formula & space group & system & method & density of states N(E) averaged over approximately E$_F$ ± 0.4 eV [states/eV per atom] \\
\hline
Pt$_2$CuAl & Pmmm & lithium-for-copper substitution, substitution level 1/8 & r2SCAN+rVV10 & 0.234 \\